{"formula": "HfC", "sg": "Fm3̄m", "case": "vacancy-mediated migration of Fe, occupying the Hf lattice site, associated with a missing Hf atom", "xc": "PBEsol on r²SCAN geometries", "local magnetic moment on Fe in the transition state [Bohr magnetons]": 1.29}
{"formula": "Ta₂C", "sg": "P3̄m1", "case": "vacancy-mediated migration of Fe, occupying the Ta lattice site, associated with a missing Ta atom", "xc": "RPBE on r²SCAN geometries", "local magnetic moment on Fe in the transition state [Bohr magnetons]": 1.86}
{"formula": "ScAl", "sg": "Pm3̄m", "case": "vacancy-mediated migration of Fe, occupying the Al lattice site, associated with a missing Al atom", "xc": "optB86b-vdW on r²SCAN geometries", "local magnetic moment on Fe in the transition state [Bohr magnetons]": 1.06}
{"formula": "Ti2N", "sg": "P42/mnm", "case": "Fe migration by the vacancy mechanism, on Ti's site, paired with a vacancy of Ti", "xc": "PBEsol on r²SCAN geometries", "local magnetic moment on Fe in the transition state [Bohr magnetons]": 0.96}